Calculated properties

antimony sulfoiodide (SbSI) (Pnma), selenium dopant on an iodine site (SeI), 1 in every 8 substituted by PBE+D3(BJ) => net spin moment of the cell 0.964 μB, largest spin moment on one atom 0.294 μB